Computed values

With r²SCAN, we obtain for La2CoIrO6 [P21/c] a net magnetization of 0.40 μB/atom.